Computed values

[PBEsol at r2SCAN's lattice] ordered Hf₀.₅Zr₀.₅O₂ (Pc, #7), C–W defect pair (C_O–W_Hf), polar ortho. phase, Hf and Zr (001) planes stacked alternately, O site of coordination number 3, net charge 0, C1 defect symmetry: d(C–W) at the defect = 1.796 Å